Calculated properties

According to AM05, hexagonal TiNiAs [P6₃/mmc] has a heat of formation of -0.70 eV per atom. According to r2SCAN meta-GGA, tetragonal Cs₂MgGeTe₄ [I4̄2m] has a heat of formation of -0.88 eV per atom. According to r2SCAN meta-GGA, La5AgS8 [I-4] has a heat of formation of -2.27 eV per atom. According to rVV10, Sc2C [P-3m1] has a heat of formation of -0.46 eV per atom. At the HSE06 hybrid DFT level, hexagonal MgZnSn [P6₃/mmc] (remark: doubtful: it includes the strain energy of another functional's geometry) shows a heat of formation of -0.01 eV per atom. According to r2SCAN+D4, tetragonal Sr₄SbTe₂Cl [I4/mmm] has a heat of formation of -1.94 eV per atom. According to r2SCAN meta-GGA, orthorhombic NbZrTa₂Si₂ [Fmm2] has a heat of formation of -0.65 eV per atom. At the r2SCAN meta-GGA level, orthorhombic Sn₂CP₄ [Aea2] shows a heat of formation of 0.39 eV per atom. According to DFT-LDA, tetragonal HfNi₆Sb [P4/mmm] has a heat of formation of -0.39 eV per atom. At the DFT-LDA level, Au8SeF6 [R-3] (remark: doubtful: it includes the strain energy of another functional's geometry) shows a heat of formation of -0.47 eV per atom. According to r2SCAN+rVV10, trigonal LiTlZrF₆ [P312] has a heat of formation of -3.39 eV per atom. At the MACE-MPA-0 (machine-learned potential) level, orthorhombic LaIn [Cmcm] shows a heat of formation of -0.48 eV per atom. At the HSE06 hybrid DFT level, cubic HfIn₃N₄ [Pm3̄m] shows a heat of formation of -0.07 eV per atom. At the vdW-DF-cx level, ScGaN2 [Pmc21] (remark: doubtful: it includes the strain energy of another functional's geometry) shows a heat of formation of -1.38 eV per atom. At the PET-OMAD-S (machine-learned potential) level, monoclinic Ga₃PAsSb [Cm] shows a heat of formation of -0.26 eV per atom. At the GGA-PBEsol level, CaIrRhO6 [P312] shows a heat of formation of -1.30 eV per atom. At the GGA-PBEsol level, monoclinic InGa₃P₂Sb₂ [C2] shows a heat of formation of -0.20 eV per atom. At the HSE06 hybrid DFT level, rhombohedral CaLa₂Ir [R3m] shows a heat of formation of -0.50 eV per atom. According to GGA-PBEsol, monoclinic GaAlB₂P₄ [Pm] has a heat of formation of -0.19 eV per atom. At the HSE06 hybrid DFT level, tetragonal TaRh₃Zn₂ [P4/mmm] shows a heat of formation of -0.70 eV per atom. At the HSE06+D3(BJ) level, triclinic AuTeH [P1̄] shows a heat of formation of 0.08 eV per atom. At the DFT-LDA level, tetragonal Y₃Au₂Ag [P4/mmm] shows a heat of formation of -0.70 eV per atom. According to GGA-PBEsol, tetragonal Hf₄RhAu [P4/mmm] has a heat of formation of -0.53 eV per atom. According to PET-OMat-S (machine-learned potential), orthorhombic ScAgSn [Amm2] has a heat of formation of -0.43 eV per atom. At the rMS-RPBEl level, tetragonal Rh₃Pt [I4/mmm] shows a heat of formation of -0.03 eV per atom. At the r2SCAN meta-GGA level, monoclinic Y₄BiP₂Se [P2/m] shows a heat of formation of -1.76 eV per atom. At the MS1 level, rhombohedral CsIBr₂ [R3̄m] shows a heat of formation of -1.16 eV per atom. According to r2SCAN meta-GGA, NaLiZnGeSe4 [Pc] has a heat of formation of -0.87 eV per atom. At the HSE06 hybrid DFT level, tetragonal La₂NiInC [P4/mmm] shows a heat of formation of -0.28 eV per atom. At the GGA-PBEsol level, orthorhombic In₃BP₂Sb₂ [Pmm2] shows a heat of formation of 0.16 eV per atom. According to SevenNet-l3i5 (machine-learned potential), TiAuZnAl [F-43m] has a heat of formation of -0.35 eV per atom. At the PET-OMAD-S+D3(BJ) (machine-learned potential) level, cubic Cs₂RbIrH₆ [Fm3̄m] shows a heat of formation of -0.44 eV per atom.